DFT results

crystal  system  functional  remark  NQCC C_Q for Ga-71 [MHz]
InGaZnO₄ (amorphous)  Ga atom (bonded to 5 O at 1.90 to 2.11 Å), defect-free, melt-quenched sample 4  LAK on r²SCAN geometries  such values missed their lab check; a learned potential made the glass  -10.4